gas-phase reaction Hf(NMe2)4(py) → Hf(NMe2)4 + pyridine, py: pyridine
functional: r2SCAN-D4//PBE0-D3(BJ)
remark: not checked against measurements
ΔH<sub>diss</sub>(298 K) of the bond: 57.8 kJ/mol

gas-phase reaction AlMeCl2(NH2Me) → AlMeCl2 + MeNH2
functional: CCSD(T)//PBE0-D3(BJ)
ΔH<sub>diss</sub>(298 K) of the bond: 149.6 kJ/mol

gas-phase reaction SiMeCl3 → SiMeCl2 + Cl
functional: CCSD(T)//PBE0-D3(BJ)
ΔH<sub>diss</sub>(298 K) of the bond: 464.1 kJ/mol

gas-phase reaction Rh(hfac)(cod) → Rh(hfac) + cod, cod: 1,5-cyclooctadiene, hfac: hexafluoroacetylacetonato
functional: r2SCAN-D4//PBE0-D3(BJ)
remark: not checked against measurements; the functionals disagree widely; a ground state's spin is unsure
ΔH<sub>diss</sub>(298 K) of the bond: 409.2 kJ/mol

gas-phase reaction Si(NMe2)(OMe)3 → Si(OMe)3 + NMe2
functional: CCSD(T)//PBE0-D3(BJ)
remark: not checked against measurements
ΔH<sub>diss</sub>(298 K) of the bond: 433.5 kJ/mol

gas-phase reaction InBr3(py) → InBr3 + pyridine, py: pyridine
functional: PBE0-D3(BJ)
remark: this method missed its lab check
ΔH<sub>diss</sub>(298 K) of the bond: 124.6 kJ/mol
molar reaction entropy Δ_rS_m at 298 K and 1 bar: 154 J/(mol K)

the gas-phase reaction CBr → C + Br
functional: r2SCAN-D4//PBE0-D3(BJ)
ΔH<sub>diss</sub>(298 K) of the bond: 349.1 kJ/mol

gas-phase reaction MoO2(NH2)2 → MoO2(NH2) + NH2
functional: ωB97M-V//PBE0-D3(BJ)
remark: not checked against measurements
ΔH<sub>diss</sub>(298 K) of the bond: 365.3 kJ/mol
reaction Gibbs free energy at 298 K and 1 bar: 315 kJ/mol
reaction Gibbs free energy at 500 K and 1 bar: 281 kJ/mol
reaction Gibbs free energy at 700 K and 1 bar: 249 kJ/mol

gas-phase reaction BeI2 → BeI + I
functional: ωB97M-V//PBE0-D3(BJ)
remark: not checked against measurements
ΔH<sub>diss</sub>(298 K) of the bond: 385.4 kJ/mol
reaction Gibbs free energy at 298 K and 1 bar: 347 kJ/mol
reaction Gibbs free energy at 500 K and 1 bar: 321 kJ/mol
reaction Gibbs free energy at 700 K and 1 bar: 296 kJ/mol

the gas-phase reaction Bi(NHMe)3 → Bi(NHMe)2 + NHMe
functional: ωB97M-V//PBE0-D3(BJ)
remark: not checked against measurements
ΔH<sub>diss</sub>(298 K) of the bond: 211.8 kJ/mol
reaction Gibbs free energy at 298 K and 1 bar: 158 kJ/mol
reaction Gibbs free energy at 500 K and 1 bar: 121 kJ/mol
reaction Gibbs free energy at 700 K and 1 bar: 84 kJ/mol

gas-phase reaction AuMe3(CNMe) → AuMe3 + CNMe, CNMe: methyl isocyanide
functional: ωB97M(2)//PBE0-D3(BJ)
remark: this method missed its lab check
ΔH<sub>diss</sub>(298 K) of the bond: 143.4 kJ/mol

gas-phase reaction Al(thd)3 → Al(thd)2 + thd, thd: 2,2,6,6-tetramethyl-3,5-heptanedionato
functional: r2SCAN-D4//PBE0-D3(BJ)
remark: not checked against measurements; the program warned about an electronic state
ΔH<sub>diss</sub>(298 K) of the bond: 427.2 kJ/mol

gas-phase reaction AlCl3(NH3) → AlCl3 + NH3
functional: CCSD(T)//PBE0-D3(BJ)
ΔH<sub>diss</sub>(298 K) of the bond: 153.7 kJ/mol

gas-phase reaction FeCpI(CO)2 → FeCpI(CO) + CO
functional: PBE0-D3(BJ)
remark: this method missed its lab check; a ground state's spin is unsure
ΔH<sub>diss</sub>(298 K) of the bond: 113.1 kJ/mol
molar reaction entropy Δ_rS_m at 298 K and 1 bar: 179 J/(mol K)

gas-phase reaction BH3(NCMe) → BH3 + MeCN, NCMe: acetonitrile
functional: PBE0-D3(BJ)
remark: this method missed its lab check
ΔH<sub>diss</sub>(298 K) of the bond: 108.4 kJ/mol
molar reaction entropy Δ_rS_m at 298 K and 1 bar: 134 J/(mol K)

gas-phase reaction V(NtBu)(OtBu)3 → V(NtBu)(OtBu)2 + OtBu
functional: r2SCAN-D4//PBE0-D3(BJ)
remark: not checked against measurements
ΔH<sub>diss</sub>(298 K) of the bond: 367.3 kJ/mol

gas-phase reaction InMe2I → InMeI + Me
functional: ωB97M-V//PBE0-D3(BJ)
remark: not checked against measurements
ΔH<sub>diss</sub>(298 K) of the bond: 261.6 kJ/mol
reaction Gibbs free energy at 298 K and 1 bar: 215 kJ/mol
reaction Gibbs free energy at 500 K and 1 bar: 182 kJ/mol
reaction Gibbs free energy at 700 K and 1 bar: 149 kJ/mol

gas-phase reaction MoH5 → MoH4 + H
functional: ωB97M(2)//PBE0-D3(BJ)
remark: not checked against measurements
ΔH<sub>diss</sub>(298 K) of the bond: 215.3 kJ/mol

gas-phase reaction Ta(NtBu)Br3 → Ta(NtBu)Br2 + Br
functional: CCSD(T)//PBE0-D3(BJ)
ΔH<sub>diss</sub>(298 K) of the bond: 409.5 kJ/mol

gas-phase reaction GaMe2 → GaMe + Me
functional: CCSD(T)//PBE0-D3(BJ)
remark: not checked against measurements
ΔH<sub>diss</sub>(298 K) of the bond: 128.8 kJ/mol

gas-phase reaction Ga(CH2tBu)Cl2 → GaCl2 + CH2tBu
functional: r2SCAN-D4//PBE0-D3(BJ)
remark: not checked against measurements
ΔH<sub>diss</sub>(298 K) of the bond: 281.8 kJ/mol

gas-phase reaction SiMe3(NH2) → SiMe3 + NH2
functional: PBE0-D3(BJ)
remark: not checked against measurements
ΔH<sub>diss</sub>(298 K) of the bond: 434.2 kJ/mol
molar reaction entropy Δ_rS_m at 298 K and 1 bar: 156 J/(mol K)

the gas-phase reaction Sr(OH)2 → Sr(OH) + OH
functional: PBE0-D3(BJ)
remark: not checked against measurements
ΔH<sub>diss</sub>(298 K) of the bond: 416.6 kJ/mol
molar reaction entropy Δ_rS_m at 298 K and 1 bar: 133 J/(mol K)

the gas-phase reaction Si(OMe)3(OSiH3) → Si(OMe)3 + OSiH3
functional: r2SCAN-D4//PBE0-D3(BJ)
remark: not checked against measurements
ΔH<sub>diss</sub>(298 K) of the bond: 560.7 kJ/mol

gas-phase reaction GeH3I → GeH2I + H
functional: r2SCAN-D4//PBE0-D3(BJ)
ΔH<sub>diss</sub>(298 K) of the bond: 326.1 kJ/mol

gas-phase reaction SnH3Ph → SnH3 + Ph
functional: PBE0-D3(BJ)
remark: not checked against measurements
ΔH<sub>diss</sub>(298 K) of the bond: 312.3 kJ/mol
molar reaction entropy Δ_rS_m at 298 K and 1 bar: 149 J/(mol K)

gas-phase reaction SnMe3 → SnMe2 + Me
functional: ωB97M(2)//PBE0-D3(BJ)
ΔH<sub>diss</sub>(298 K) of the bond: 169.5 kJ/mol

gas-phase reaction TaMe → Ta + Me
functional: PBE0-D3(BJ)
remark: spin-orbit coupling is treated only roughly
ΔH<sub>diss</sub>(298 K) of the bond: 216.2 kJ/mol
molar reaction entropy Δ_rS_m at 298 K and 1 bar: 103 J/(mol K)

gas-phase reaction GeH3(NCO) → GeH3 + NCO
functional: ωB97M(2)//PBE0-D3(BJ)
remark: not checked against measurements
ΔH<sub>diss</sub>(298 K) of the bond: 412.6 kJ/mol

gas-phase reaction FeCp(SiH3)(CO)2 → FeCp(SiH3)(CO) + CO
functional: PBE0-D3(BJ)
remark: this method missed its lab check; a ground state's spin is unsure
ΔH<sub>diss</sub>(298 K) of the bond: 183.6 kJ/mol
molar reaction entropy Δ_rS_m at 298 K and 1 bar: 190 J/(mol K)

gas-phase reaction La(iPrCp)3 → La(iPrCp)2 + iPrCp
functional: ωB97M-V//PBE0-D3(BJ)
remark: not checked against measurements
ΔH<sub>diss</sub>(298 K) of the bond: 439.9 kJ/mol
reaction Gibbs free energy at 298 K and 1 bar: 374 kJ/mol
reaction Gibbs free energy at 500 K and 1 bar: 327 kJ/mol
reaction Gibbs free energy at 700 K and 1 bar: 280 kJ/mol

the gas-phase reaction InH(NMe2)2 → In(NMe2)2 + H
functional: ωB97M-V//PBE0-D3(BJ) in PySCF
remark: not checked against measurements
ΔH<sub>diss</sub>(298 K) of the bond: 299.3 kJ/mol